At the DFT-r2SCAN level, CuZr₂P (space group Amm2) shows a density of 6.727 g/cm³, a mean distance to the nearest neighbour of 2.531 Å, a lattice constant a of 3.669 Å, a lattice constant b of 3.724 Å, a lattice constant c of 10.01 Å and a mean distance from the Cu site to its 2 nearest neighbours of 2.339 Å. At the DFT-r2SCAN level, MgSbO₃ (space group R-3) shows a volume of 12.3 Å³ per atom. According to DFT-r2SCAN, MnNi3Ga2 (space group P-3m1) (-1.5% biaxial strain in the (0001) plane) (remark: without LO-TO splitting) has a highest zone-center phonon of 266 cm⁻¹. According to r²SCAN-L, La2Ru2Zn (space group Immm) has a formation energy of -0.30 eV per atom.